{"compound": "AlMoTaTi", "space_group": "F-43m", "method": "GGA-PBE", "unscreened plasma energy averaged over polarisation directions [eV]": 1.765, "mean ρ0 × λ over crystal directions [10⁻¹⁶ Ω m²]": 59.58}
{"compound": "InTe", "space_group": "P-6m2", "system": "+0.75% biaxial strain in the (0001) plane", "method": "r²SCAN", "hole conductivity effective mass (directional harmonic mean) [m_e]": 0.128, "measured": "unstrained InTe (tetragonal, I4/mcm): hole mass 0.26 m_e"}
{"compound": "HfZrVN3", "space_group": "Imm2", "method": "GGA-PBE", "density of states within about 0.2 eV of the Fermi energy [states/eV per atom]": 0.432, "spin polarisation near the Fermi level [%]": 18.06, "maximum local spin moment [μB]": 1.088}
{"compound": "indium(III) telluride", "system": "atomically thin sheet", "method": "rSCAN", "computed Eg [eV]": 0.00}